Calculations on monoclinic ZrSeS (Cm) with r2SCAN+rVV10 yield an energy relative to the composition-weighted average of ZrS₂ and ZrSe₂ in their P63mc forms of 3.987 meV/atom. Calculations on monoclinic ordered ZrSe₁.₇₅S₀.₂₅ (Cm) with optB88-vdW (remark: doubtful: it includes the strain energy of another functional's geometry) yield an energy relative to the composition-weighted average of ZrS₂ and ZrSe₂ in their P63mc forms of 1.078 meV/atom.